- Cu2O(100) at a bridging OH coverage of 5.6 nm⁻² (a proxy for the native oxide on Cu) versus amorphous SiO2 at a surface OH coverage of 4.1 nm⁻², initial uptake of pentakis(dimethylamido)tantalum with no inhibitor, 10 Pa precursor partial pressure: transition-state theory on HSE06-D3(BJ)//r²SCAN+rVV10 (no better than guessing on published processes) (remark: r2SCAN+rVV10 missed its lab check on sticking probabilities; first steps on ideal surfaces, not a film's selectivity; one patch of a glass that a learned potential made; the slab has a lower form; this approach missed its lab check on selectivity) log₁₀ of the uptake selectivity ratio, oxidized Cu over SiO2, at 150 °C 0.0, log₁₀ of the uptake selectivity ratio, oxidized Cu over SiO2, at 250 °C 0.0, log₁₀ of the uptake selectivity ratio, oxidized Cu over SiO2, at 350 °C -0.4